{"formula": "hexagonal La₃Rh₂In₃", "sg": "P6̄2m, no. 189", "xc": "hybrid DFT (HSE06)", "calculated bandgap [eV]": 0.00}
{"formula": "triclinic Ba₂LaRuO₆", "sg": "P1̄, no. 2", "case": "O-site F (site 3 of 3), 1/24 substitution", "xc": "DFT (r2SCAN)", "remark": "not the ground state", "net spin magnetization integrated over the cell [μ_B]": 11, "largest atomic spin magnetic moment [μ_B]": 1.726}
{"formula": "monoclinic Rb₂KTlI₄", "sg": "P2/m, no. 10", "case": "neutral I vacancy (next to 1 K, 3 Rb and 2 Tl), 32-atom host supercell", "xc": "DD-r2SCANH", "calculated largest energy gap near the Fermi level [eV]": 3.015, "calculated ε(lowest unoccupied) − ε(highest occupied) [eV]": 2.012, "net spin magnetization integrated over the cell [μ_B]": 1, "largest atomic spin magnetic moment [μ_B]": 0.161}
{"formula": "(0 0 1)-oriented tetragonal HfTi₄N₄ surface", "sg": "I4/m, no. 87", "case": "4.2 Å thick film", "xc": "rev-vdW-DF2", "remark": "doubtful", "near-Fermi-level density of states (DOS, window half-width ≈ 0.2 eV) [states/eV per atom]": 0.504}
{"formula": "SiTe2", "sg": "C2/c", "xc": "B3PW91", "calculated bandgap [eV]": 1.25}
{"formula": "(1 0 0)-oriented tetragonal PdCuAsO surface", "sg": "P4/nmm, no. 129", "case": "3.9 Å thick film", "xc": "PBEsol+DMFT", "largest paramagnetic-state d-shell local moment at long times [μ_B]": 0.090, "maximum equal-time d-shell moment [μ_B]": 0.797, "quasiparticle mass enhancement": 1.149}
{"formula": "rhombohedral Ta₃Mo₅", "sg": "R3m, no. 160", "case": "neutral Ta vacancy (next to 4 Mo and 4 Ta), 32-atom host supercell", "xc": "hybrid DFT (HSE06)", "near-Fermi-level density of states (DOS, window half-width ≈ 0.4 eV) [states/eV per atom]": 0.569}
{"formula": "tetragonal Sr₂Pd₄AuGa₃", "sg": "P4̄m2, no. 115", "case": "Ga-site Zn (5-fold site), with 16.7% zinc", "xc": "HSEsol", "near-Fermi-level density of states (DOS, window half-width ≈ 0.4 eV) [states/eV per atom]": 0.367}